## CuNbO₃ (space group Cmcm)
MACE-MPA-0 (machine-learned potential) results
formation energy from the elements: -1.88 eV per atom

## Na4BiVO6 (space group C2/c)
PBE+U results
V/N: 12.7 Å3/atom

## PdNiGeSi (space group Pm), +1.5% biaxial strain in the (001) plane
PBEsol results
a-axis lattice constant: 5.553 angstrom
unit cell dimension b: 3.488 angstrom
c lattice constant: 5.821 angstrom
ρ: 7.830 g cm⁻³
average nearest-neighbor distance: 2.375 angstrom
shortest bond length from Ni to its first coordination sphere: 2.377 angstrom

## TaW₃Si₈ (space group I4/mmm)
PBE results
formation energy from the elements: -0.35 eV per atom